A pair made of a Ta atom occupying a Zr lattice site and a Si atom occupying a Zr lattice site in monoclinic zirconium oxide [P2_1/c, #14] (global-minimum configuration found for each charge state) was studied in hybrid DFT (HSE06) (remark: not checked against measurements), where its algebraically smallest eigenvalue of P_ij, the elastic dipole tensor, in the -1 charge state with E_F at the valence-band edge (positive if the crystal expands) equals -6.5 eV, its middle of the three eigenvalues of the elastic dipole P, charge state q = -1, Fermi level pinned at the VBM, P > 0 for expansion equals 3.0 eV and its maximum principal elastic dipole, charge -1, E_F − E_VBM = 0 (positive for expansion) equals 7.6 eV.
An H atom (of a hydroxyl; nearest O at 0.978 and 2.08 Å; its O has Ga at 1.96 Å (which has 5 O), In at 2.17 Å (4 O)) at interstitial H (charge -1; as a hydroxyl; nearest metals Ga at 2.4 Å, In at 2.8 Å, Ga at 2.9 Å, Ga at 3.1 Å and Ga at 3.4 Å) in amorphous ternary oxide containing indium and gallium in a mole ratio of 1 to 2 was studied in LAK on r2SCAN geometries (remark: such values missed their lab check, which had only other elements; a learned potential made the glass; metals trap two of the electrons, and in HSE06 such forms are almost never as stable as charge +1), where its NQCC C_Q for ²H equals 0.259 MHz and its quadrupolar asymmetry parameter η_Q equals 0.07.
Within ωB97M-V/SMD//B3LYP-D4, the third reaction intermediate for water-induced, NH3-promoted rupture of the Si-N bond in a Si(NHSiH3)(NH2)2-NHSiH3 cluster representing silicon nitride, in aqueous solution (3 further explicit waters, etchant at 1 mol/L, associative path; at this point: adduct) is found to have a bond order (Wiberg) of the Si–N linkage to the departing fragment of 0.39, an IAO charge on the central Si atom of 1.71 e, a q_IAO(leaving N) of -0.95 e and a Wiberg bond order (WBO) of the new silicon–oxygen bond of 0.92.
the aqueous conversion of [Hf(C4H4O4)(OH)2(H2O)2] (octahedral, singlet, ligand bound by 2 carboxyl O) to [Hf(C4H4O4)(OH)2(H2O)3] (pentagonal bipyramidal, singlet, ligand bound by 2 carboxyl O) (balanced by liquid water; ligand, in any protonation state: succinate) was studied in LC-ωPBE-D3(BJ)/SMD//B3LYP-D4 with no outer waters (remark: not checked against measurements), where its standard Gibbs free energy change at 25 °C equals 28.0 kJ/mol.
Within rev-vdW-DF2//r2SCAN+rVV10, H2O2 on hydroxylated wurtzite ZnO(0001) (5.6 bridging OH/nm²) (molecularly adsorbed at 0.92 per nm²) (remark: not checked against measurements; the slab has an unscreened polarization field; at best metastable, as a reacted form is lower in r2SCAN+rVV10; a bond of the surface opens) is found to have an adsorption energy (negative if bound) of -1.48 eV.
Within RPBE//r2SCAN+rVV10, a neutral S atom on Si's site in H-covered Si(001)-2×1, strained by +3.0% in its plane (2.51 nm² cell) (remark: r2SCAN+rVV10 missed its lab check; may include the trapping of the dopant's carrier) is found to have an E_seg, 9th → 1st (outermost) layer (negative if favorable) of 0.35 eV, a segregation energy from the ninth to the third atomic layer (under a dimer row), negative if favourable of -0.19 eV, an energy of the atom in the fourth layer under a dimer row relative to the ninth layer of 0.04 eV and a segregation energy from layer 9 to the outermost layer with the H at that surface site desorbed as ½ H2, negative if favored of -1.24 eV.
Within PBEsol ΔSCF on r2SCAN geometries, an Al atom (bonded to 1 N at 1.81 Å and 3 O at 1.81 to 1.84 Å; bonded to the added N; 3.6 Å into the amorphous Al2O3 from the electrode's outer plane) at N on O's site (2.1 Å into the amorphous Al2O3 from the electrode's outer plane) in a stack of TiN(001)/a-Al2O3/TiN(001) MIM structure (remark: atoms' shifts narrowly missed their lab check; one small model of the interface; the stack has a lower, rebuilt form; the frozen core made Al's shifts 12% off in test molecules) is found to have a ΔBE (Al 2p, same atom, with defect minus without) of -0.93 eV, an initial-state term of ΔE_B(Al 2p) relative to the same atom in the defect-free model of -0.80 eV and an Al 2p chemical shift due to final-state effects, relative to the same atom in the defect-free system of -0.13 eV.
A pair made of an O interstitial and a P atom occupying a C lattice site in 4H-carborundum (4H polytype, charge 0, spin 1/2, on the quasi-cubic site of C, about C1 symmetry, nucleus: O with 1 P at 1.56 Å and 1 Si at 1.62 Å, part of the defect, 1.62 Å from the atom with the most spin) was studied in hybrid DFT (HSE06) (remark: this charge is never the stable one; probably depends on the cell's size; sensitive to the k-mesh), where its ¹⁷O A_iso equals -48.6 MHz, its ¹⁷O anisotropic HFCC A_aniso (A∥ = A_iso + 2A_aniso) equals -1.08 MHz, its ¹⁷O C_Q equals -5.39 MHz, its electric field gradient asymmetry parameter equals 0.73, its spin-up minus spin-down electron count in the atom's Voronoi cell equals 0.017 electrons and its integrated s spin density inside the atomic PAW sphere equals 0.005 electrons.
Substitutional Mn in Ge (germanium) (at the measured lattice, charge -1, spin 2, about Cs symmetry, nucleus: Mn with 4 Ge at 2.46 to 2.50 Å, part of the defect and with the most spin) was studied in DD-PBE0 on HSE06 geometries (remark: not checked against measurements), where its C_Q(⁵⁵Mn) equals 41.8 MHz.
The band of the bend of OH bonded to three Mo (the lower in wavenumber of 2 such; one mode per cell) at the reacting site before the step OH* → O* + H* (earlier: OH is adsorbed alone) on clean Mo(110) (A_cell = 1.1 nm²) was studied in r2SCAN+rVV10 (remark: not checked against measurements), where its absolute IR intensity A per cell (E-field perpendicular to the surface) equals 0.7 km/mol.
The band of the antisymmetric Ga-C stretch of CH3 bonded to Ga (one mode per cell) at the reacting site after the step O-SiMe3* + GaMe3 → O-GaMe2* + SiMe4 (earlier: SiMe3(NMe2) binds at O-H and loses NMe2 as HNMe2) on α-cristobalite SiO2(101) slab bearing 4.9 single silanols (≡Si-OH) per square nanometer of surface (A_cell = 1.6 nm²) was studied in r2SCAN+rVV10 (remark: such values missed their lab check in r2SCAN+rVV10; the product may have lower forms), where its ω_harm equals 612 cm⁻¹ and its harmonic frequency ω of the deuterated analog (D for H) equals 564 cm⁻¹.
acid-mediated (H3O⁺) hydrolytic scission of the Si–O bond in aqueous Si(OH)3-OAl(OH)2(H2O) (a molecular model of aluminum silicate) (associative pathway, 3 additional explicit waters, etchant concentration 1 mol/L) was studied in LC-ωPBE-D3(BJ)/SMD//B3LYP-D4 (remark: this method missed its lab check; includes the metal's uptake of water; the metal may hold too few waters; forms with a further bridge, which can be much lower, were left out), where its ΔG_RC relative to isolated reactants (T = 25 °C) equals -21.7 kJ/mol, its G_rel of the 1st intermediate (adduct, T = 25 °C, referenced to separated reactants) equals 38.7 kJ/mol, its relative free energy of the second transition structure (H transfer) at 25 °C, with the sum of the isolated reactants set to zero equals 45.2 kJ/mol, its free energy of intermediate 2 (an adduct) with respect to the isolated reactants at 25 °C equals 20.3 kJ/mol and its G_rel of the 3rd TS (Si-O bond-breaking step, T = 25 °C, zero at isolated reactants) equals 43.3 kJ/mol.